Relaxed structures from a DFT study of Fe on Si's site at the C core of the 90° Shockley partial in SiC (F-43m)

They can include metastable forms and reference structures, such as a clean host or a free molecule. Learned potentials proposed many of the starting structures, and made any amorphous part.

The defect in the perfect supercell (C288FeSi287, charge +1, net moment 1 μB), relaxed in r2SCAN:
576
Lattice="16.0065 -15.0911 0 16.0065 15.0911 0 0 0 12.3218" pbc="T T T"
C 16.007 -13.204 0
Si 17.787 -12.575 0
C 12.45 -10.692 0
C 17.787 -10.688 0
Si 14.228 -10.061 0
Si 19.564 -10.06 0
C 8.893 -8.176 0
C 14.229 -8.175 0
C 19.567 -8.172 -0.001
Si 10.671 -7.546 0
Si 16.006 -7.546 0
Si 21.343 -7.544 0.002
C 10.671 -5.66 0
C 16.007 -5.659 0
Si 7.115 -5.031 0
Si 12.449 -5.031 0
Si 17.783 -5.029 0
Si 23.116 -5.014 0.024
C 7.114 -3.144 0
C 12.449 -3.145 0
C 17.784 -3.144 0
C 23.113 -3.138 0.005
C 28.461 -3.141 0.002
Si 3.56 -2.515 0
Si 8.893 -2.517 0
Si 14.227 -2.516 0
Si 19.559 -2.512 0
Si 24.883 -2.516 0.024
C 3.558 -0.628 0
C 8.893 -0.629 0
C 14.228 -0.629 0
C 19.562 -0.628 0
C 30.236 -0.628 0
Si 0.004 0.002 0
Si 5.337 -0.001 0
Si 10.671 -0.003 0
Si 16.005 0 0
Si 21.338 0.003 0.001
Si 26.677 -0.001 0.003
C 5.336 1.887 0
C 10.671 1.885 0
C 16.006 1.887 0
C 21.341 1.887 0
C 26.677 1.882 -0.001
Si 7.114 2.512 0
Si 12.45 2.51 0
Si 17.784 2.516 0
Si 23.119 2.516 0
Si 28.456 2.515 0.001
C 7.114 4.401 0
C 12.451 4.399 0.001
C 17.785 4.402 0
C 23.121 4.401 0
Si 8.891 5.019 0.002
Si 14.23 5.027 0
Si 19.564 5.031 0
Si 24.899 5.03 0
C 8.891 6.912 0.002
C 14.229 6.916 0
C 19.564 6.917 0
Si 16.011 7.545 0.001
Si 21.343 7.546 0
C 16.01 9.432 0.001
C 21.343 9.432 0
Si 17.791 10.062 0.001
C 17.787 11.948 0
Si 14.239 12.581 0.002
Si 15.119 -12.575 1.54
C 15.118 -10.69 1.54
C 20.454 -10.689 1.54
Si 11.561 -10.061 1.54
Si 16.896 -10.06 1.54
C 11.561 -8.176 1.54
C 16.897 -8.174 1.54
C 22.232 -8.173 1.54
Si 8.004 -7.546 1.54
Si 13.339 -7.546 1.54
Si 18.674 -7.545 1.54
C 8.004 -5.66 1.54
C 13.339 -5.66 1.54
C 18.675 -5.659 1.539
C 24.008 -5.659 1.544
Si 9.782 -5.031 1.54
Si 15.116 -5.031 1.54
Si 20.449 -5.026 1.544
Si 25.769 -5.016 1.545
C 4.447 -3.144 1.54
C 9.782 -3.145 1.54
C 15.117 -3.144 1.54
C 20.45 -3.142 1.541
C 25.788 -3.142 1.544
Si 6.226 -2.516 1.54
Si 11.56 -2.517 1.54
Si 16.893 -2.515 1.54
Si 22.221 -2.508 1.547
Si 27.57 -2.511 1.544
C 0.89 -0.628 1.54
C 6.225 -0.629 1.54
C 11.56 -0.63 1.54
C 16.895 -0.628 1.54
C 22.229 -0.626 1.541
C 27.567 -0.63 1.54
Si 2.67 0 1.54
Si 8.004 -0.002 1.54
Si 13.338 -0.002 1.54
Si 18.671 0.002 1.54
Si 24.005 0.002 1.544
Si 29.348 0.002 1.541
C 2.668 1.887 1.54
C 8.003 1.886 1.54
C 13.339 1.886 1.541
C 18.674 1.887 1.54
C 24.01 1.885 1.539
C 29.346 1.886 1.54
Si 4.447 2.514 1.54
Si 9.782 2.511 1.541
Si 15.117 2.514 1.54
Si 20.451 2.517 1.54
Si 25.788 2.515 1.54
C 9.782 4.4 1.541
C 15.117 4.402 1.541
C 20.453 4.402 1.54
C 25.789 4.4 1.54
Si 6.224 5.028 1.541
Si 11.56 5.024 1.539
Si 16.897 5.03 1.541
Si 22.231 5.031 1.54
C 11.56 6.919 1.539
C 16.896 6.917 1.541
C 22.232 6.916 1.54
Si 8.001 7.542 1.543
Si 13.342 7.543 1.539
Si 18.676 7.546 1.54
C 13.337 9.431 1.539
C 18.675 9.432 1.541
Si 15.124 10.063 1.539
Si 20.455 10.061 1.541
C 15.119 11.948 1.541
Si 16.9 12.578 1.541
C 16.007 -13.205 3.08
Si 17.786 -12.576 3.08
C 12.45 -10.69 3.08
C 17.786 -10.689 3.08
Si 14.229 -10.06 3.08
Si 19.563 -10.061 3.081
C 8.893 -8.175 3.08
C 14.229 -8.175 3.08
C 19.564 -8.174 3.08
Si 10.672 -7.546 3.08
Si 16.006 -7.546 3.08
Si 21.34 -7.546 3.081
C 10.672 -5.66 3.08
C 16.007 -5.659 3.08
C 21.341 -5.658 3.081
Si 7.115 -5.031 3.081
Si 12.45 -5.031 3.08
Si 17.783 -5.029 3.081
Si 23.114 -5.028 3.087
C 7.114 -3.144 3.08
C 12.449 -3.145 3.08
C 17.783 -3.144 3.08
C 23.119 -3.143 3.081
C 28.456 -3.144 3.08
Si 3.559 -2.515 3.081
Si 8.893 -2.516 3.08
Si 14.227 -2.516 3.08
Si 19.558 -2.513 3.082
Si 24.895 -2.509 3.087
C 3.557 -0.629 3.08
C 8.893 -0.629 3.08
C 14.227 -0.629 3.08
C 19.562 -0.628 3.081
C 24.898 -0.628 3.081
C 30.235 -0.629 3.08
Si 0.002 0.001 3.081
Si 5.336 -0.001 3.08
Si 10.671 -0.002 3.08
Si 16.005 0 3.08
Si 21.338 0.004 3.082
Si 26.678 0.003 3.082
C 5.336 1.887 3.08
C 10.671 1.886 3.081
C 16.006 1.887 3.081
C 21.341 1.888 3.08
C 26.678 1.886 3.08
Si 7.114 2.513 3.081
Si 12.449 2.513 3.08
Si 17.784 2.516 3.08
Si 23.119 2.517 3.081
Si 28.457 2.516 3.081
C 7.114 4.402 3.08
C 12.449 4.403 3.08
C 17.785 4.402 3.081
C 23.121 4.401 3.08
Si 8.892 5.027 3.081
Si 14.229 5.029 3.08
Si 19.564 5.031 3.08
Si 24.9 5.03 3.08
C 8.892 6.917 3.08
C 14.226 6.918 3.08
C 19.564 6.917 3.081
Si 10.669 7.543 3.079
Si 16.008 7.545 3.081
Si 21.343 7.546 3.081
C 10.671 9.432 3.074
C 16.005 9.432 3.081
C 21.343 9.432 3.081
Si 12.451 10.064 3.08
Si 17.787 10.062 3.08
C 17.786 11.947 3.081
Si 14.231 12.578 3.081
Si 15.118 -12.575 4.621
C 15.118 -10.69 4.621
C 20.453 -10.689 4.62
Si 11.561 -10.06 4.621
Si 16.896 -10.061 4.621
C 11.561 -8.175 4.621
C 16.897 -8.174 4.62
C 22.232 -8.174 4.62
Si 8.004 -7.546 4.621
Si 13.339 -7.546 4.621
Si 18.673 -7.546 4.62
C 8.004 -5.66 4.621
C 13.339 -5.66 4.621
C 18.674 -5.659 4.62
C 24.009 -5.659 4.62
Si 9.783 -5.031 4.621
Si 15.117 -5.03 4.62
Si 20.448 -5.029 4.62
Si 25.782 -5.026 4.62
C 4.447 -3.144 4.621
C 9.782 -3.145 4.621
C 15.117 -3.144 4.62
C 20.451 -3.143 4.62
C 25.788 -3.143 4.62
Si 6.226 -2.516 4.621
Si 11.56 -2.516 4.621
Si 16.893 -2.514 4.62
Si 22.226 -2.511 4.62
Si 27.568 -2.512 4.621
C 0.89 -0.629 4.621
C 6.225 -0.629 4.621
C 11.56 -0.629 4.621
C 16.895 -0.628 4.62
C 22.23 -0.627 4.62
C 27.567 -0.629 4.621
Si 2.669 0 4.621
Si 8.004 -0.002 4.621
Si 13.338 -0.001 4.62
Si 18.671 0.002 4.621
Si 24.007 0.004 4.62
Si 29.347 0.002 4.621
C 2.668 1.887 4.621
C 8.003 1.886 4.621
C 13.338 1.887 4.621
C 18.674 1.887 4.621
C 24.01 1.887 4.621
C 29.346 1.886 4.621
Si 4.446 2.514 4.621
Si 9.782 2.513 4.62
Si 15.117 2.515 4.621
Si 20.451 2.517 4.621
Si 25.788 2.517 4.621
C 9.782 4.402 4.62
C 15.116 4.403 4.621
C 20.453 4.402 4.621
C 25.789 4.401 4.621
Si 6.224 5.029 4.62
Si 11.559 5.029 4.62
Si 16.896 5.03 4.621
Si 22.232 5.031 4.621
C 11.559 6.92 4.62
C 16.895 6.918 4.621
C 22.232 6.916 4.621
Si 8.001 7.543 4.62
Si 13.339 7.546 4.621
Si 18.675 7.546 4.621
C 13.336 9.433 4.621
C 18.674 9.432 4.621
Si 15.119 10.062 4.621
Si 20.454 10.061 4.621
C 15.117 11.947 4.621
Si 16.898 12.577 4.621
C 16.007 -13.205 6.161
Si 17.786 -12.576 6.161
C 12.45 -10.69 6.161
C 17.786 -10.689 6.161
Si 14.229 -10.06 6.161
Si 19.563 -10.061 6.16
C 8.893 -8.175 6.161
C 14.229 -8.175 6.161
C 19.564 -8.174 6.161
Si 10.672 -7.546 6.161
Si 16.006 -7.546 6.161
Si 21.34 -7.546 6.16
C 10.672 -5.66 6.161
C 16.007 -5.66 6.161
C 21.341 -5.658 6.16
Si 7.115 -5.031 6.161
Si 12.45 -5.031 6.161
Si 17.783 -5.029 6.16
Si 23.114 -5.028 6.154
C 7.114 -3.144 6.161
C 12.449 -3.145 6.161
C 17.783 -3.144 6.16
C 23.119 -3.143 6.16
C 28.456 -3.144 6.161
Si 3.559 -2.515 6.161
Si 8.893 -2.516 6.161
Si 14.227 -2.516 6.161
Si 19.558 -2.512 6.159
Si 24.895 -2.51 6.154
C 3.557 -0.629 6.161
C 8.893 -0.629 6.161
C 14.227 -0.629 6.161
C 19.562 -0.628 6.16
C 24.898 -0.628 6.16
C 30.235 -0.629 6.161
Si 0.002 0.001 6.161
Si 5.336 -0.001 6.161
Si 10.671 -0.002 6.161
Si 16.005 0 6.161
Si 21.338 0.004 6.159
Si 26.678 0.003 6.16
C 5.336 1.887 6.161
C 10.671 1.886 6.161
C 16.006 1.887 6.161
C 21.341 1.888 6.16
C 26.678 1.886 6.161
Si 7.114 2.513 6.161
Si 12.449 2.513 6.161
Si 17.784 2.516 6.161
Si 23.119 2.517 6.16
Si 28.457 2.516 6.161
C 7.114 4.402 6.161
C 12.449 4.404 6.161
C 17.785 4.402 6.161
C 23.121 4.401 6.161
Si 8.892 5.027 6.16
Si 14.229 5.029 6.161
Si 19.564 5.031 6.161
Si 24.9 5.031 6.161
C 8.892 6.917 6.161
C 14.226 6.918 6.161
C 19.564 6.917 6.161
Si 10.669 7.543 6.161
Si 16.008 7.545 6.161
Si 21.343 7.546 6.161
C 10.671 9.432 6.168
C 16.005 9.432 6.161
C 21.343 9.432 6.161
Si 12.451 10.064 6.162
Si 17.787 10.062 6.161
C 17.786 11.947 6.161
Si 14.231 12.578 6.16
Si 15.119 -12.575 7.701
C 15.118 -10.69 7.701
C 20.454 -10.689 7.701
Si 11.561 -10.061 7.701
Si 16.896 -10.06 7.701
C 11.561 -8.176 7.701
C 16.897 -8.174 7.701
C 22.233 -8.173 7.701
Si 8.004 -7.546 7.701
Si 13.339 -7.546 7.701
Si 18.674 -7.545 7.701
C 8.004 -5.66 7.701
C 13.339 -5.66 7.701
C 18.675 -5.659 7.702
C 24.008 -5.659 7.696
Si 9.782 -5.031 7.701
Si 15.116 -5.031 7.701
Si 20.449 -5.026 7.697
Si 25.77 -5.017 7.697
C 4.447 -3.144 7.701
C 9.782 -3.145 7.701
C 15.117 -3.144 7.701
C 20.45 -3.142 7.699
C 25.788 -3.142 7.697
Si 6.226 -2.516 7.701
Si 11.56 -2.517 7.701
Si 16.893 -2.515 7.701
Si 22.221 -2.508 7.693
Si 27.57 -2.511 7.698
C 0.89 -0.628 7.701
C 6.225 -0.629 7.701
C 11.56 -0.63 7.701
C 16.895 -0.628 7.701
C 22.229 -0.626 7.699
C 27.567 -0.63 7.701
Si 2.67 0 7.701
Si 8.004 -0.002 7.701
Si 13.338 -0.002 7.701
Si 18.672 0.002 7.701
Si 24.005 0.002 7.697
Si 29.348 0.002 7.7
C 2.668 1.887 7.701
C 8.003 1.886 7.701
C 13.339 1.886 7.7
C 18.674 1.887 7.701
C 24.01 1.885 7.702
C 29.346 1.886 7.701
Si 4.447 2.514 7.701
Si 9.782 2.511 7.7
Si 15.117 2.514 7.701
Si 20.451 2.517 7.701
Si 25.788 2.515 7.701
C 9.782 4.401 7.701
C 15.117 4.402 7.701
C 20.453 4.402 7.701
C 25.789 4.4 7.702
Si 6.224 5.028 7.7
Si 11.56 5.023 7.702
Si 16.897 5.03 7.701
Si 22.231 5.031 7.701
C 11.56 6.919 7.702
C 16.896 6.917 7.701
C 22.232 6.916 7.701
Si 8.001 7.542 7.697
Si 13.342 7.544 7.703
Si 18.676 7.546 7.701
C 13.337 9.432 7.703
C 18.675 9.432 7.701
Si 15.124 10.063 7.702
Si 20.455 10.061 7.701
C 15.119 11.948 7.701
Si 16.9 12.578 7.701
C 16.007 -13.204 9.241
Si 17.787 -12.575 9.241
C 12.45 -10.692 9.242
C 17.787 -10.688 9.241
Si 14.228 -10.061 9.241
Si 19.564 -10.06 9.241
C 8.893 -8.176 9.241
C 14.229 -8.175 9.241
C 19.567 -8.172 9.242
Si 10.671 -7.546 9.241
Si 16.006 -7.546 9.241
Si 21.343 -7.544 9.239
C 10.671 -5.66 9.241
C 16.007 -5.659 9.241
C 21.344 -5.657 9.242
Si 7.115 -5.031 9.241
Si 12.449 -5.031 9.241
Si 17.783 -5.029 9.241
Si 23.116 -5.014 9.216
C 7.114 -3.144 9.241
C 12.449 -3.145 9.241
C 17.784 -3.144 9.241
C 23.113 -3.138 9.236
C 28.46 -3.141 9.24
Si 3.56 -2.515 9.241
Si 8.893 -2.517 9.241
Si 14.227 -2.516 9.241
Si 19.559 -2.512 9.24
Si 24.883 -2.516 9.217
C 3.558 -0.628 9.241
C 8.893 -0.629 9.241
C 14.228 -0.629 9.241
C 19.562 -0.628 9.241
C 24.898 -0.632 9.243
C 30.236 -0.628 9.241
Si 0.004 0.002 9.241
Si 5.337 -0.001 9.241
Si 10.671 -0.003 9.241
Si 16.005 0 9.241
Si 21.338 0.003 9.24
Si 26.677 -0.001 9.239
C 5.336 1.887 9.241
C 10.671 1.885 9.241
C 16.006 1.887 9.241
C 21.341 1.887 9.241
C 26.677 1.883 9.242
Si 7.114 2.511 9.241
Si 12.45 2.51 9.241
Si 17.784 2.516 9.241
Si 23.119 2.516 9.241
Si 28.456 2.515 9.241
C 7.114 4.401 9.241
C 12.451 4.399 9.24
C 17.785 4.402 9.241
C 23.121 4.401 9.242
Si 8.891 5.019 9.24
Si 14.23 5.027 9.241
Si 19.564 5.031 9.241
Si 24.899 5.03 9.241
C 8.892 6.912 9.239
C 14.229 6.916 9.242
C 19.564 6.917 9.241
Si 16.011 7.545 9.241
Si 21.343 7.546 9.241
C 16.01 9.432 9.241
C 21.343 9.432 9.241
Si 17.791 10.062 9.241
C 17.787 11.948 9.241
Si 14.239 12.581 9.24
Si 10.667 7.518 9.251
C 10.68 9.426 9.251
Si 12.474 10.074 9.252
Si 15.118 -12.576 10.782
C 15.118 -10.691 10.781
C 20.456 -10.685 10.781
Si 11.561 -10.061 10.782
Si 16.896 -10.061 10.781
C 11.561 -8.176 10.781
C 16.898 -8.174 10.781
C 22.238 -8.164 10.781
Si 8.004 -7.546 10.782
Si 13.339 -7.546 10.781
Si 18.674 -7.545 10.781
C 8.004 -5.66 10.782
C 13.339 -5.66 10.781
C 18.676 -5.658 10.781
C 24.008 -5.644 10.781
Si 9.782 -5.031 10.782
Si 15.116 -5.031 10.781
Si 20.45 -5.026 10.781
Fe 25.788 -5.031 10.782
C 4.447 -3.144 10.782
C 9.782 -3.145 10.781
C 15.117 -3.144 10.781
C 20.452 -3.142 10.781
C 25.774 -3.147 10.781
Si 6.226 -2.516 10.782
Si 11.56 -2.517 10.781
Si 16.893 -2.515 10.781
Si 22.223 -2.509 10.781
Si 27.588 -2.525 10.782
C 0.891 -0.628 10.782
C 6.225 -0.629 10.781
C 11.56 -0.63 10.781
C 16.895 -0.628 10.781
C 22.229 -0.628 10.781
C 27.56 -0.639 10.782
Si 2.671 0.001 10.782
Si 8.004 -0.002 10.781
Si 13.338 -0.002 10.781
Si 18.672 0.002 10.781
Si 24.005 0.001 10.781
Si 29.349 -0.002 10.782
C 2.669 1.888 10.781
C 8.003 1.886 10.781
C 13.339 1.885 10.781
C 18.674 1.887 10.781
C 24.01 1.884 10.781
C 29.343 1.882 10.782
Si 4.448 2.515 10.781
Si 9.782 2.509 10.781
Si 15.117 2.514 10.782
Si 20.451 2.517 10.781
Si 25.788 2.515 10.782
C 9.782 4.4 10.781
C 15.117 4.401 10.782
C 20.453 4.402 10.782
C 25.789 4.399 10.782
Si 6.229 5.028 10.782
Si 11.564 5.017 10.781
Si 16.897 5.03 10.782
Si 22.231 5.031 10.782
C 11.565 6.908 10.781
C 16.896 6.917 10.782
C 22.232 6.916 10.782
Si 8.02 7.529 10.781
Si 13.346 7.541 10.782
Si 18.677 7.546 10.782
C 13.35 9.431 10.782
C 18.676 9.432 10.782
Si 15.132 10.062 10.782
Si 20.455 10.061 10.782
C 15.12 11.948 10.782
Si 16.902 12.578 10.782
C 21.344 -5.657 12.32
C 24.898 -0.632 12.32
Si 10.666 7.518 12.312
C 10.68 9.426 12.313
Si 12.475 10.074 12.312
